Calculated properties

When Ta(CH2)(CH3) adsorbed on Si-terminated TaSi2(10-12) is calculated with rev-vdW-DF2, the shortest bond from adsorbate Ta to surface Si is 2.50 Å, the shortest bond from adsorbate Ta to surface Ta is 3.12 Å, the shortest bond from adsorbate C to surface Si is 1.90 Å, the shortest bond from adsorbate C to surface Ta is 2.42 Å, the longest Ta-C bond length within the adsorbate is 2.31 Å and the Ta-H bond length within the adsorbate is 2.24 Å.